Simulation summary

[harmonic transition-state theory on RPBE//rev-vdW-DF2] elementary step SiH3I* + * → SiH3* + I* on Mo(111) (remark: it probably has a faster way to split; no saddle, as the path falls straight to the products; a reactant or product has no intact minimum): log10 of the reverse rate constant in s⁻¹ at 300 °C, per site at unit coverages = -6.2
[harmonic transition-state theory on RPBE//rev-vdW-DF2] elementary step CH3CH(CH3)C(CH3)CH3* + * → CH3C(CH3)C(CH3)CH3* + H* on Ru(10-11): log10 of the reverse rate constant in s⁻¹ at 300 °C, per site at unit coverages = 7.9
[harmonic transition-state theory on optB88-vdW//rev-vdW-DF2] reaction SiH3SiH2* → SiH3* + SiH2* on Mo/Si-terminated tetragonal MoSi2(110) (remark: the same calculation in rev-vdW-DF2 missed its lab check on barriers): log10 of the reverse rate constant in s⁻¹ at 300 °C, per site at unit coverages = 8.3
[harmonic transition-state theory on RPBE//rev-vdW-DF2] the reaction SiCl3N(CH3)2* → N(CH3)2* + SiCl3* on Si-terminated C54-TiSi2(111) (remark: only an estimate, as no saddle converged): log10 of the reverse rate constant in s⁻¹ at 300 °C, per site at unit coverages = -3.2, log₁₀ of the surface reaction probability per collision from the gas phase at 300 °C = -23.3